Calculated properties

Crystal  Space group  Method  Result
La₃PtGe₃  C2/m, #12  r²SCAN  plasma frequency 1.44 eV; rms Fermi velocity 2.44 ×10⁵ m/s; resistivity times mean free path 65.7 ×10⁻¹⁶ Ω m²; lowest plasma frequency 1.21 eV; highest plasma frequency 1.57 eV; resistivity times mean free path along best axis 56.8 ×10⁻¹⁶ Ω m²
ZnAl₂Se₄  I4̄2m, #121  r²SCAN  hole mass (in the ab plane) 0.65 m_e; hole mass (along c) 1.3 m_e
LiGeBS₄  I4̄, #82  r²SCAN  electron density of states mass 1.5 m_e; effective density of conduction states at 300 K 4.6e+19 per cm³; distance to the next conduction band 0.80 eV; hole mass 0.97 m_e; hole density of states mass 0.97 m_e; effective density of valence states at 300 K 2.4e+19 per cm³
La₂Ir₄AgGe₃  P4̄m2, #115  r²SCAN  unscreened plasma energy of free electrons 3.26 eV; least unscreened plasma energy over polarisations 2.41 eV; lowest plasmon 14.44 eV; sunlight absorbed by an opaque piece 46 %; daylight through a 10 nm film 25 %; width of hyperbolic range 0.00 eV
RbPb₂Nb₃O₁₀  P4/mmm, #123  r²SCAN  energy above hull 12 meV/atom; cohesive energy 5.86 eV/atom; density 6.54 g/cm³; formation energy with spin-orbit coupling -2.435 eV/atom
Ac₂MnN₄  P2₁/m, #11  r²SCAN  mean Bader charge (Mn) 1.52 e; mean Bader charge (Ac) 2.09 e; mean Bader charge (N) -1.42 e
AgPS₂  R3̄, #148  r²SCAN  mean electron effective mass 2.20 electron masses
Ti₂Si  P6₃/mmc, #194  r²SCAN  plasma frequency 0.79 eV; rms Fermi velocity 2.20 ×10⁵ m/s; resistivity times mean free path 187 ×10⁻¹⁶ Ω m²; lowest plasma frequency 0.69 eV; highest plasma frequency 0.95 eV; resistivity times mean free path along best axis 138 ×10⁻¹⁶ Ω m²
Ca₂Ru₂BP₂  C2/m, #12  r²SCAN  field gradient Vzz (P) 3.76 ×10²¹ V/m²; field gradient's asymmetry (P) 0.09
GdNbO4  I41/a  r²SCAN  mean Bader basin volume (Gd) 13.7 Å³; mean Bader basin volume (Nb) 9.9 Å³; mean Bader basin volume (O) 13.3 Å³
Li₈As₂Po  Immm, #71  HSE  theoretical band gap 1.66 eV
GaCr₄S₈  F4̄3m, #216  r²SCAN  theoretical whole band gap of the insulating spin 0.96 eV
HfCoIn  P6̄2m, #189  r²SCAN  states at Fermi level with spin-orbit coupling 0.69 per eV per atom
LaZrNbN₃  P2₁/m, #11  r²SCAN  elastic constant (C46) -8.0 GPa
PtAu₅Zn₈  I4̄, #82  r²SCAN  mean Bader basin volume (Pt) 21.6 Å³; mean Bader basin volume (Au) 21.6 Å³; mean Bader basin volume (Zn) 12.2 Å³
Ba3InP  C2/m  HSE  theoretical band gap 0.00 eV
Ba₆Pd₂AgAu  R3, #146  r²SCAN  bulk modulus 21 GPa
ordered K₀.₅Na₀.₅TlI₂  P2/m, #10  r²SCAN+rVV10  volume 40.1 Å³ per atom
CeTl₂Sn  P4/mmm, #123  r²SCAN  electrons per atom (filled shells, Ce 5d) 2.3; band centre from the Fermi level (filled shells, Ce 5d) -2.39 eV; electrons per atom (filled shells, Ce 4f) 1.2; band centre from the Fermi level (filled shells, Ce 4f) -0.50 eV; electrons per atom (filled shells, Tl 6s) 1.4; band centre from the Fermi level (filled shells, Tl 6s) -6.30 eV
CaLa₃Mg₂  P4/mmm, #123  r²SCAN  states at the Fermi level per eV per atom of its element (Ca 3d) 0.21; states at the Fermi level per eV per atom of its element (La 5d) 0.99; states at the Fermi level per eV per atom of its element (La 4f) 0.060
C₈H₂₄O₄P₂S  P4₂/nmc, #137  r²SCAN+rVV10  density 1.45 g/cm³
FrMoF₄  P4/mbm, #127  r²SCAN+U  electrons per atom (filled shells, Mo 4d) 3.8; band centre from the valence band top (filled shells, Mo 4d) -2.43 eV; electrons per atom (filled shells, F 2p) 5.7; band centre from the valence band top (filled shells, F 2p) -4.20 eV
YAuSi  P6̄m2, #187  r²SCAN  reflectance (450 nm) 24 %; reflectance (550 nm) 46 %; reflectance (633 nm) 56 %; reflectance (650 nm) 57 %
vacancy-ordered double perovskite Cs₂PtI₆  -  r²SCAN+rVV10  mean Bader charge (Cs) 0.82 e; mean Bader charge (Pt) 0.15 e; mean Bader charge (I) -0.30 e